DFT results

r²SCAN run on pyrochlore Ca2O7Sb2 finished: theoretical density = 5.23 g/cm^3, formation energy ΔE_cp relative to the most competing phases = 27 meV/atom, atomization energy per atom = 4.98 eV per atom
r²SCAN run on FeGeSc (space group Pnnm, no. 58) finished: theoretical density = 5.84 g/cm^3, formation energy ΔE_cp relative to the most competing phases = 146 meV/atom, atomization energy per atom = 4.64 eV per atom, DOS(E_F) = 0.62 per eV per atom
r²SCAN run on MnNb (space group Pm-3m, no. 221) finished: theoretical density = 8.64 g/cm^3, atomization energy per atom = 4.81 eV per atom, DOS(E_F) = 0.30 per eV per atom
r2SCAN+U run on CaMnO5Si (space group C2/c, no. 15) finished: theoretical density = 3.88 g/cm^3, formation energy ΔE_cp relative to the most competing phases = 5 meV/atom
r²SCAN run on Ir2Si3 (space group P21/m, no. 11) finished: theoretical density = 10.72 g/cm^3, formation energy ΔE_cp relative to the most competing phases = 74 meV/atom, atomization energy per atom = 6.26 eV per atom, DOS(E_F) = 0.14 per eV per atom
r2SCAN+U run on CsFe3O11W2 (space group P321, no. 150) finished: theoretical density = 5.01 g/cm^3, formation energy ΔE_cp relative to the most competing phases = 161 meV/atom
r²SCAN run on MgNpO6Ru (space group P-1, no. 2) finished: theoretical density = 7.24 g/cm^3, formation energy ΔE_cp relative to the most competing phases = 13 meV/atom, atomization energy per atom = 5.68 eV per atom, DOS(E_F) = 0.11 per eV per atom
r²SCAN run on P2Se5 (space group P-1, no. 2), nonmagnetic calculation finished: theoretical density = 3.56 g/cm^3, atomization energy per atom = 2.80 eV per atom
r²SCAN run on Co3Rh (space group Fm-3m, no. 225) finished: theoretical density = 9.65 g/cm^3, formation energy ΔE_cp relative to the most competing phases = 41 meV/atom, atomization energy per atom = 4.88 eV per atom, DOS(E_F) = 0.95 per eV per atom
r²SCAN run on Be2Co2FeSi (space group P-3m1, no. 164) finished: theoretical density = 6.55 g/cm^3, formation energy ΔE_cp relative to the most competing phases = 90 meV/atom, atomization energy per atom = 4.70 eV per atom, DOS(E_F) = 0.34 per eV per atom
r2SCAN+rVV10 run on GeO7Sb2 (space group C2/c, no. 15) finished: theoretical density = 6.61 g/cm^3, formation energy ΔE_cp relative to the most competing phases = 27 meV/atom, atomization energy per atom = 4.55 eV per atom
r2SCAN+rVV10 run on Y2ZrGeTe6 (space group Cm) finished: theoretical density = 5.65 g/cm^3, formation energy ΔE_cp relative to the most competing phases = 57 meV/atom, atomization energy per atom = 4.50 eV per atom
r2SCAN+U run on InMnO5Y (space group Cm, no. 8) finished: theoretical density = 5.93 g/cm^3, formation energy ΔE_cp relative to the most competing phases = 113 meV/atom
r²SCAN run on AlBaSn3 (space group C2/m, no. 12) finished: theoretical density = 5.53 g/cm^3, formation energy ΔE_cp relative to the most competing phases = 28 meV/atom, atomization energy per atom = 3.47 eV per atom, DOS(E_F) = 0.10 per eV per atom
r²SCAN run on GaO2Si (space group P1, no. 1) finished: theoretical density = 3.29 g/cm^3, formation energy ΔE_cp relative to the most competing phases = 57 meV/atom, atomization energy per atom = 5.51 eV per atom, DOS(E_F) = 0.07 per eV per atom
r2SCAN+rVV10 run on Ag2GeHfO5 (space group Pnma, no. 62) finished: theoretical density = 8.40 g/cm^3, formation energy ΔE_cp relative to the most competing phases = 33 meV/atom, atomization energy per atom = 5.44 eV per atom
r²SCAN run on N6Ta3Ti (space group C2, no. 5) finished: theoretical density = 9.51 g/cm^3, formation energy ΔE_cp relative to the most competing phases = 58 meV/atom, atomization energy per atom = 7.08 eV per atom, DOS(E_F) = 0.10 per eV per atom
r2SCAN+U run on BaNi2O6Ti (space group Cm, no. 8) finished: theoretical density = 5.69 g/cm^3, formation energy ΔE_cp relative to the most competing phases = 30 meV/atom
r²SCAN run on Ba6Si (space group P21/m, no. 11) finished: theoretical density = 3.69 g/cm^3, atomization energy per atom = 2.61 eV per atom, DOS(E_F) = 0.60 per eV per atom
r²SCAN run on CrS2TaTi (space group I4mm, no. 107) finished: theoretical density = 6.97 g/cm^3, formation energy ΔE_cp relative to the most competing phases = 219 meV/atom, atomization energy per atom = 5.28 eV per atom, DOS(E_F) = 0.26 per eV per atom
r²SCAN run on Cu3GaO3 (space group P1) finished: theoretical density = 6.66 g/cm^3, formation energy ΔE_cp relative to the most competing phases = 37 meV/atom, atomization energy per atom = 4.34 eV per atom, DOS(E_F) = 0.07 per eV per atom
r²SCAN run on Ag3O4PdY (space group C2/m, no. 12) finished: theoretical density = 5.83 g/cm^3, formation energy ΔE_cp relative to the most competing phases = 178 meV/atom, atomization energy per atom = 4.30 eV per atom
r²SCAN run on AlO4SbSr (space group P-1, no. 2) finished: theoretical density = 4.85 g/cm^3, formation energy ΔE_cp relative to the most competing phases = 64 meV/atom, atomization energy per atom = 5.37 eV per atom
r²SCAN run on NaLiCuOF2 (space group P21/c) finished: theoretical density = 3.88 g/cm^3, formation energy ΔE_cp relative to the most competing phases = 59 meV/atom, atomization energy per atom = 4.10 eV per atom
r²SCAN run on AlCo2Ge2Mn (space group P-3m1, no. 164) finished: theoretical density = 7.32 g/cm^3, formation energy ΔE_cp relative to the most competing phases = 181 meV/atom, atomization energy per atom = 4.12 eV per atom, DOS(E_F) = 0.44 per eV per atom
r2SCAN+rVV10 run on CsH (space group Pm-3m, no. 221) finished: theoretical density = 4.17 g/cm^3, formation energy ΔE_cp relative to the most competing phases = -80 meV/atom, atomization energy per atom = 1.86 eV per atom [experimental value: CsH (Fm-3m): density 3.4 g/cm³ (298 K), cohesive energy 82.7 kcal/mol (298 K)]
r2SCAN+U run on CoPtGa2O6 (space group Pbam) finished: theoretical density = 7.59 g/cm^3, formation energy ΔE_cp relative to the most competing phases = 22 meV/atom
r²SCAN run on AlO5RhZr (space group Pc, no. 7) finished: theoretical density = 6.19 g/cm^3, atomization energy per atom = 6.29 eV per atom
r²SCAN run on AgFe2Ge (space group P-3, no. 147) finished: theoretical density = 8.52 g/cm^3, formation energy ΔE_cp relative to the most competing phases = 56 meV/atom, atomization energy per atom = 4.01 eV per atom, DOS(E_F) = 0.46 per eV per atom
r²SCAN run on Ge2ScV2Y (space group I4mm, no. 107) finished: theoretical density = 5.49 g/cm^3, formation energy ΔE_cp relative to the most competing phases = 35 meV/atom, atomization energy per atom = 4.89 eV per atom, DOS(E_F) = 0.39 per eV per atom
r²SCAN run on Al2N4W (space group Fd-3m, no. 227) finished: theoretical density = 6.93 g/cm^3, formation energy ΔE_cp relative to the most competing phases = 112 meV/atom, atomization energy per atom = 5.92 eV per atom
r2SCAN+rVV10 run on BiO5Sc2 (space group Pc, no. 7) finished: theoretical density = 6.14 g/cm^3, formation energy ΔE_cp relative to the most competing phases = 48 meV/atom, atomization energy per atom = 5.99 eV per atom